SrPdAl3, (100) slab, about 13 Å thick, with Ga for the outermost Al by mBEEF -> electron work function 3.88 eV
tetragonal CaZrP (space group P4/nmm), (100)-oriented surface, 10.3 Å film by DFT (LDA) -> electron work function 3.54 eV
trigonal Rh2NiIn3 (space group P-3m1), (10-10)-oriented surface, 11.6 Å film by HSE12s -> electron work function 4.20 eV
ScNiCu (space group Cmcm), (100) surface, 3.9 Å film by DFT (LDA) -> electron work function 3.80 eV